Crystal	Case	Method	Remark	Decadic logarithm of the uptake rate ratio r(Ru(0001))/r(SiOCH) at 150 °C	Decadic logarithm of the uptake rate ratio r(Ru(0001))/r(SiOCH) at 250 °C	Decadic logarithm of the uptake rate ratio r(Ru(0001))/r(SiOCH) at 350 °C
bare Ru(0001) versus methylated amorphous SiO2 (a model of SiOCH), with 2.8 Si-CH3 and 1.4 OH per nm²	initial uptake of RuO4 after the inhibitor butanal (100 Pa; a full layer wherever it stays), precursor at 10 Pa	transition-state theory on rev-vdW-DF2//r2SCAN+rVV10 (no better than guessing on published processes)	this method missed its lab check on sticking probabilities; first steps on ideal surfaces, not a film's selectivity; one patch of a glass that a learned potential made; the slab may have a lower form; this approach missed its lab check on selectivity; uptake on SiOCH may be too low	12.9	10.4	8.5